Crystal & Symmetry & Functional & Remark & Highest zone-center phonon [cm⁻¹] \\
\hline
Zn$_{2}$Ni$_{3}$Y & P6/mmm & MACE-MPA-0 (machine-learned potential) & without LO-TO splitting & 275 \\